First-principles data

PBEsol predicts that Ti$_{2}$W$_{2}$Co$_{2}$CuAg (space group No. 6) (2 + 2 superlattice) has an average distance from Cu to its 9 nearest neighbors of 2.588 Å and an average distance from Ag to its 9 nearest neighbors of 2.705 Å.